Calculated properties

Q: What does DD-PBE0 on HSE06 geometries give for Sn_Hf-C_O in m-HfO2 (charge -1, spin 1/2, on the O site with 4 Hf at a mean 2.20 Å, about C1 symmetry, nucleus: Hf with 6 O at 2.03 to 2.28 Å and 1 C at 2.24 Å, 2.24 Å from the atom with the most spin) (remark: this charge is never the stable one; the isotropic part lacks core polarization)?
A: The isotropic hyperfine coupling constant of ¹⁷⁷Hf is 64.8 MHz and the ¹⁷⁷Hf dipolar HFC A_dip (A∥ = A_iso + 2A_dip) is 8.08 MHz.

Q: What does r²SCAN+rVV10 give for the etch step (*Si)3CH + CF3(g) → (*Si)3C• + CHF3(g) (CF3• taking H) on H-terminated 4H-SiC(000-1) (one H per surface C atom) (0.98 nm² cell) (remark: on the hexagonally stacked one of this polytype's two terraces)?
A: The change in zero-point energy from the adsorbed reactant to the transition state is -0.14 eV, the zero-point energy difference, transition state minus isolated reactants is -0.13 eV, the ZPE correction to the reactant adsorption energy is 0.01 eV and the ZPE(separated products) − ZPE(separated reactants) is 0.06 eV.